First-principles data

Calculations on an isolated sheet of CaS2C2O6F6 (R-3, no. 148) (2-layer-thick film) with HSE06+D3 yield a VBM depth below vacuum of 9.4 eV.

Calculations on a (010)-oriented NaSnF2Br surface (P2_1/m, no. 11) (t_film = 8.1 Å) with DFT-HSE06 yield a VBM depth below vacuum of 6.2 eV.

Calculations on a (11-20)-oriented LaPbSbO6 surface (P312, no. 149) (t_film = 8.2 Å) with DFT-HSE06 yield a VBM depth below vacuum of 7.8 eV.

With HISS, we obtain for the (100) surface of Cd5S3Te2 (Imm2) (6.5 Å film) a VBM depth below vacuum of 6.4 eV.

Calculations on a (100)-oriented ordered Cd0.4Zn0.6S surface (C2, no. 5) (t_film = 17.6 Å) with DFT-r2SCAN yield a VBM depth below vacuum of 5.9 eV.

With BLYP, we obtain for an isolated sheet of SnBiSbTe4 a VBM depth below vacuum of 4.8 eV.

With vdW-DF3-opt1, we obtain for a (100)-oriented Ba4AsBr5 surface (Immm, no. 71) (t_film = 9.7 Å) a VBM depth below vacuum of 3.4 eV.

Calculations on a (100)-oriented sodium monouranate surface (Pbam, no. 55) (t_film = 11.4 Å) with DFT-r2SCAN yield a VBM depth below vacuum of 6.0 eV.